Calculated properties

Compound  Symmetry  System  Functional  Result
InSbSeTe2  R3m  -  PBE+D3(BJ)  ΔHf -0.23 eV atom⁻¹
Ge3Si3N8  Pm  -  DFT (PBEsol)  unit cell dimension a 7.813 Å; unit-cell parameter b 2.994 Å; c-axis length 7.844 Å
GeSi4C  Imm2  -  DFT (PBEsol)  near-Fermi-level density of states (DOS, window half-width ≈ 0.4 eV) 0.089 states/eV per atom
Li5In4  -  (0001)-oriented film, about 9 Å thick ({111} on the underlying cubic axes), with Cd for the outermost Li  DFT (PBEsol)  mean nearest-neighbor separation 2.833 Å; out-of-plane distance between the outermost atoms 8.044 Å; dNN between a substituted site and the rest of the film 2.840 Å